At the WC level, the (100) surface of IrTe2 (C2/m) (10.0 Å film) shows a DOS near EF (about ±0.2 eV) of 0.465 states/eV per atom.
At the DFT (PBEsol) level, the D03-ordered triiron aluminide(1 1 0) surface (film 6.0 angstroms in thickness) shows a DOS near EF (about ±0.2 eV) of 0.994 states/eV per atom, a near-EF spin polarization of -46.08 % and a largest atomic spin magnetic moment of 2.371 μ_B.
According to DFT (PBEsol), the B2CLaRh2(1 0 0) surface (I4/mmm, no. 139) (film 3.9 angstroms in thickness) has a DOS near EF (about ±0.2 eV) of 0.413 states/eV per atom.
According to DFT (PBE), the (100) surface of TiGeSb (P4/nmm) (9.2 Å film) has a DOS near EF (about ±0.2 eV) of 0.711 states/eV per atom.